DFT results

Calculations on the removal of one surface atom as LaCl3(g) on initially clean hexagonal La2O3(0001) slab in which 7.5 O nm⁻² have each been replaced by 2 Cl (periodic surface cell, 1.20 nm² in area) with r2SCAN+rVV10 (remark: not checked against measurements; a rebuilt layer, which a real surface needn't reach; an upper bound) yield an energy cost of removal at the easiest site found, with any ligands abstracted from the surface of 5.23 eV.
With r2SCAN+rVV10, we obtain for the removal of one surface atom as CF4(g) on diamond(111), with one H on each top C atom, after replacing 9.1 H per nm² by F (periodic surface cell, 0.88 nm² in area) (remark: not checked against measurements; an upper bound; its electronic state is in doubt) an energy cost of removal at the easiest site found, with any ligands abstracted from the surface of 8.70 eV.
With r2SCAN+rVV10, we obtain for the removal of one surface atom as CO2(g) on initially bare 4H-SiC(11-20), after adsorbing 14.9 O per nm² (1.07 nm² cell) (remark: not checked against measurements; a lower structure may exist; a rebuilt layer, which a real surface needn't reach; an upper bound) an energy cost of removal at the easiest site found, with any ligands abstracted from the surface of 4.30 eV.
Calculations on the removal of one surface atom as IrO3(g) on O-covered Ir(111) at a coverage of 23.6 O atoms/nm², starting from the clean surface (periodic surface cell, 0.76 nm² in area) with rev-vdW-DF2//r2SCAN+rVV10 (remark: not checked against measurements; a rebuilt layer, which a real surface needn't reach; an upper bound; r2SCAN+rVV10's magnetism here may be an artefact) yield an energy cost of removal at the easiest site found, with any ligands abstracted from the surface of 4.11 eV.
Calculations on the removal of one surface atom as AlCl3(g) on AlN(0001), with OH on three in four of the top Al atoms and H2O on the rest, after adsorbing 6.0 HCl per nm² (1.00 nm² cell) with r2SCAN+rVV10 (remark: not checked against measurements; a rebuilt layer, which a real surface needn't reach; an upper bound; the polar slab has an unscreened field; the starting surface has a lower form) yield an energy cost of removal at the easiest site found, with any ligands abstracted from the surface of 3.50 eV.
Calculations on the removal of one surface atom as GeCl2(g) on monolayer Cl-terminated Ge(111) (one Cl per top Ge atom) after uptake of a further 4.8 Cl atoms per nm² (periodic surface cell, 1.25 nm² in area) with HSE06//r2SCAN+rVV10 (remark: not checked against measurements; a rebuilt layer, which a real surface needn't reach; an upper bound) yield an energy cost of removal at the easiest site found, with any ligands abstracted from the surface of 1.56 eV.
With RPBE//r2SCAN+rVV10, we obtain for the removal of one surface atom as InBr3(g) on initially clean InP(110) after adsorption of 12.2 Br atoms per nm² (periodic surface cell, 1.47 nm² in area) (remark: not checked against measurements; a rebuilt layer, which a real surface needn't reach; an upper bound) an energy cost of removal at the easiest site found, with any ligands abstracted from the surface of 0.07 eV.
Calculations on the removal of one surface atom as ZrF4(g) on restructured clean m-ZrO2(001) after substituting 2 F for each of 8.4 O atoms per nm² (periodic surface cell, 1.07 nm² in area) with RPBE//r2SCAN+rVV10 (remark: not checked against measurements; a rebuilt layer, which a real surface needn't reach; an upper bound) yield an energy cost of removal at the easiest site found, with any ligands abstracted from the surface of 0.37 eV.
Calculations on the removal of one surface atom as Pd(g) on Br-covered Pd(111) at a coverage of 11.4 Br atoms/nm², starting from the clean surface (periodic surface cell, 0.79 nm² in area) with rev-vdW-DF2//r2SCAN+rVV10 (remark: not checked against measurements; a rebuilt layer, which a real surface needn't reach; an upper bound; its electronic state is in doubt; r2SCAN+rVV10's magnetism here may be an artefact) yield an energy cost of removal at the easiest site found, with any ligands abstracted from the surface of 4.14 eV.
Calculations on the removal of one surface atom as Mo(g) on N-covered Mo(211) at a coverage of 4.1 N atoms/nm², starting from the clean surface (periodic surface cell, 0.97 nm² in area) with rev-vdW-DF2//r2SCAN+rVV10 (remark: not checked against measurements; a rebuilt layer, which a real surface needn't reach; an upper bound; r2SCAN+rVV10's magnetism here may be an artefact) yield an energy cost of removal at the easiest site found, with any ligands abstracted from the surface of 7.42 eV.
Calculations on the removal of one surface atom as YBr3(g) on initially bare bixbyite Y2O3(111), after replacing 6.2 O per nm² by 2 Br each (1.94 nm² cell) with HSE06//r2SCAN+rVV10 (remark: not checked against measurements; a rebuilt layer, which a real surface needn't reach; an upper bound) yield an energy cost of removal at the easiest site found, with any ligands abstracted from the surface of 1.75 eV.
Calculations on the removal of one surface atom as H2O(g) on previously adsorbate-free (111) face of Cu2O loaded with 7.3 HBr per square nanometer (periodic surface cell, 1.24 nm² in area) with r2SCAN+rVV10 (remark: not checked against measurements; a rebuilt layer, which a real surface needn't reach; an upper bound) yield an energy cost of removal at the easiest site found, with any ligands abstracted from the surface of 0.56 eV.
Calculations on the removal of one surface atom as NH3(g) on HF-adsorbed β-Si3N4(0001) (rearranged, initially clean, 9.3 molecules/nm²) (periodic surface cell, 1.50 nm² in area) with RPBE//r2SCAN+rVV10 (remark: not checked against measurements; a rebuilt layer, which a real surface needn't reach; an upper bound) yield an energy cost of removal at the easiest site found, with any ligands abstracted from the surface of 0.02 eV.
With r2SCAN+rVV10, we obtain for the removal of one surface atom as TiCl4(g) on initially bare anatase TiO2(001), after replacing 3.1 O per nm² by 2 Cl each (1.28 nm² cell) (remark: not checked against measurements; a rebuilt layer, which a real surface needn't reach; an upper bound; the starting surface has a lower form) an energy cost of removal at the easiest site found, with any ligands abstracted from the surface of 3.42 eV.
With RPBE//r2SCAN+rVV10, we obtain for the removal of one surface atom as ZrCl4(g) on initially bare ZrN(100), after adsorbing 4.8 Cl per nm² (0.84 nm² cell) (remark: not checked against measurements; an upper bound) an energy cost of removal at the easiest site found, with any ligands abstracted from the surface of 4.15 eV.
With r2SCAN+rVV10, we obtain for the removal of one surface atom as SiI4(g) on C54-type TiSi2(001), clean and reconstructed, after I adsorption at 11.5 nm⁻² (periodic surface cell, 1.57 nm² in area) (remark: not checked against measurements; a rebuilt layer, which a real surface needn't reach; an upper bound; r2SCAN+rVV10's magnetism here may be an artefact) an energy cost of removal at the easiest site found, with any ligands abstracted from the surface of 1.09 eV.